First-principles data

r²SCAN gives Fe4Co3NiAl8 (space group Pm-3m) an energy of mixing from FeNiAl2 and FeCoAl2 in the Fm-3m structure of -7.977 meV/atom.